DFT results

At the GGA-PBE level, neutral interstitial arsenic (As_{i}) in In3AlAs4 [R3m] (32-atom supercell) (remark: doubtful) shows a net spin moment of the cell of 0.155 μB and a largest spin moment on one atom of 0.015 μB.